Computed values

Within r²SCAN, I substituting for Te in CuSbTe (P213) (1 in 8) is found to have a lattice parameter a of 6.571 Å, an average bond length at the dopant site (4 nearest neighbors) of 2.903 Å and a relative variation of the volume per atom of 1.006 %. A Na dopant on a Rb site (Na_Rb) in RbCN₅O₂ (P1) (1 in 4) was studied in r²SCAN, where its lattice parameter a equals 5.177 Å, its lattice constant b equals 6.383 Å, its unit-cell edge length c equals 8.700 Å, its average bond length at the dopant site (8 nearest neighbors) equals 2.885 Å and its relative variation of the volume per atom equals -3.543 %. Within r²SCAN, an Ag dopant on a Si site (Ag_Si) in FeSi-type CoSi (12.5% Ag) is found to have a lattice parameter a of 4.452 Å, an average bond length at the dopant site (13 nearest neighbors) of 2.619 Å and a relative variation of the volume per atom of 4.780 %. An Al dopant on a Zn site (Al_Zn) in Mn₄ZnN₃ (P6₃/mmc) (25% Al) was studied in GGA-PBEsol, where its lattice parameter a equals 2.815 Å, its unit-cell edge length c equals 21.87 Å, its average bond length at the dopant site (12 nearest neighbors) equals 2.724 Å and its relative variation of the volume per atom equals -0.062 %. Within r²SCAN, CuSbSe (Pmn2₁) is found to have a lattice parameter a of 3.843 Å, a lattice constant b of 5.267 Å, a unit-cell edge length c of 6.338 Å, a density of 6.841 g/cm³, a mean distance to the closest neighbouring atom of 2.569 Å and a smallest interatomic separation of 2.535 Å. Within GGA-PBEsol, Al₃PAs₂ (I4̄m2) is found to have a lattice parameter a of 3.971 Å, a unit-cell edge length c of 16.83 Å, a density of 3.276 g/cm³, a mean distance to the closest neighbouring atom of 2.422 Å and a smallest interatomic separation of 2.393 Å. Mg₁₂Sc (I4/mmm) was studied in r²SCAN, where its lattice parameter a equals 10.15 Å and its unit-cell edge length c equals 5.835 Å. Te substituting for Cu in delafossite LaCuO2 (R-3m) (25% Te) was studied in r²SCAN, where its lattice parameter a equals 3.870 Å, its unit-cell edge length c equals 17.37 Å, its average bond length at the dopant site (2 nearest neighbors) equals 2.134 Å and its relative variation of the volume per atom equals 3.797 %. Within r²SCAN, PbCd₅S₂Se₄ (Cm) is found to have a lattice parameter a of 18.82 Å, a lattice constant b of 4.304 Å and a unit-cell edge length c of 8.748 Å. Within r²SCAN, a Pd dopant on a Mn site (Pd_Mn) in Heusler Co₂MnGa (Fm3̄m) (1 in 8) is found to have a lattice parameter a of 5.703 Å, an average bond length at the dopant site (8 nearest neighbors) of 2.493 Å and a relative variation of the volume per atom of 1.328 %. Sb substituting for Bi in LaCu2BiO2Se2 (P4mm) (1 in 4) was studied in r²SCAN, where its lattice parameter a equals 3.979 Å, its unit-cell edge length c equals 8.915 Å, its average bond length at the dopant site (4 nearest neighbors) equals 2.157 Å and its relative variation of the volume per atom equals -0.571 %. V₃MnGa₂C₂ (P3m1) was studied in GGA-PBEsol, where its lattice parameter a equals 2.898 Å and its unit-cell edge length c equals 12.53 Å.